Calculated properties

Nb2S in P4/nmm, spin-orbit: if heavy by DFT-r2SCAN -> α²F-weighted log-average phonon energy from r2SCAN, including any correction for SOC 14.7 meV, intrinsic London penetration depth from r²SCAN, with any correction for spin-orbit coupling 75 nm, ξ_clean (r²SCAN, incl. spin-orbit coupling correction, if any) 33 nm, spread of the SC gap Δ(k) over the FS (r2SCAN, incl. any SOC correction) 132 %, r2SCAN λ⟨ω²⟩ with spin-orbit correction where applied 343 meV²
ZrSc2N3 in P-3m1, spin-orbit: if heavy by DFT-r2SCAN -> α²F-weighted log-average phonon energy from r2SCAN, including any correction for SOC 40.9 meV, intrinsic London penetration depth from r²SCAN, with any correction for spin-orbit coupling 47 nm, ξ_clean (r²SCAN, incl. spin-orbit coupling correction, if any) 1411 nm, r2SCAN λ⟨ω²⟩ with spin-orbit correction where applied 857 meV², defect-free depairing current density jdp 3.2 MA/cm²